Computed values

At the DD-PBE0 on HSE06 geometries level, a defect pair of a Sr substitutional on La and a N substitutional on O in A-type lanthanum oxide (charge +3, spin 1/2, on the O site with 4 La at a mean 2.39 Å, about C1 symmetry, nucleus: La with 6 O at 2.34 to 2.64 Å and 1 N at 3.29 Å, 3.29 Å from the atom with the most spin) shows a net spin within the atom's Voronoi cell of 0.004 electrons.

At the r2SCAN ΔSCF on HSE06 geometries level, a Si atom (bonded to 1 O at 1.82 Å and 3 C at 1.85 to 1.86 Å; 1.9 Å from the defect's centre; 2.3 Å into the 4H-SiC from the interface) at a C vacancy (charge 0; 2.2 Å into the 4H-SiC from the interface) in a stack of SiO2 layer on the 4H-SiC(11-20) surface (remark: atoms' shifts narrowly missed their lab check; one small model of the interface; atoms move off their sites; the frozen core made Si's shifts 12% too large in test molecules) shows a Si 2p binding energy shift with respect to the same atom without the defect of 1.08 eV.